| Compound | System | Functional | Remark | Absolute IR intensity A per cell (E-field perpendicular to the surface) [km/mol] |
|---|---|---|---|---|
| hydroxylated (0001) surface of α-Al2O3 at a bridging OH coverage of 15.3 nm⁻² | band of the bend of OH bonded to two Al and Hf (mixed with the bend of OH bonded to two Al; the 2nd highest in wavenumber of 3 such; 2 modes per cell) at the reacting site after the step O-H* + Hf(OMe)4 → O-Hf(OMe)3* + MeOH, cell area 1.4 nm² | rev-vdW-DF2 | not checked against measurements; the product may have lower forms | 49 |
| otherwise H-passivated (110) surface of Si | band of the Ge-H stretch of GeH3 bonded to Si (mixed with the Si-H stretch of SiH bonded to three Si; one mode per cell) at the reacting site before the step GeH3* → GeH* + H2(g) (at two bonded surface atoms (Si-GeH3 and Si-H)), cell area 1.3 nm² | rev-vdW-DF2 | not checked against measurements | 7.8 |
| amorphous SiO2 with 4.1 OH/nm² | band of the antisymmetric Si-Cl stretch of Cl bonded to Si (one mode per cell) at the reacting site before the step O-SiHCl2* + H2O → O-SiHCl(OH)* + HCl (earlier: SiHCl3 binds at O-H and loses Cl as HCl), cell area 1.5 nm² | rev-vdW-DF2 | not checked against measurements; one small patch, and a learned potential made the glass; less sure, as it couples to atoms that were held | 36 |
| β-Si3N4(0001) functionalized with NH2 at 6.0/nm² and NH at 6.0/nm² | band of the antisymmetric N-H stretch of weakly hydrogen-bonded NH2 bonded to Si (5 modes per cell) at the reacting site before the step N-H* + Hf(NEtMe)4 → N-Hf(NEtMe)3* + HNEtMe, cell area 1.5 nm² | DFT-PBEsol | not checked against measurements | 38 |
| AlN(10-10), with one NH2 on each top Al and one H on each top N | band of the bend of NH bonded to three Al (the higher in wavenumber of 2 such; one mode per cell) at the reacting site before the step N-H* + MoO2Cl2 → N-MoO2Cl* + HCl, 0.9 nm² cell | r2SCAN+rVV10 | not checked against measurements | 0.0 |
| (2×1)-reconstructed Ge(100) surface with each dimer capped by one OH and one H and all OH on the same side of the row | band of the antisymmetric Hf-Cl stretch of Cl bonded to Hf (one mode per cell) at the reacting site after the step O-H* + HfCl4 → O-HfCl3* + HCl, cell area 1.3 nm² | rev-vdW-DF2 | not checked against measurements; the product may have lower forms | 14 |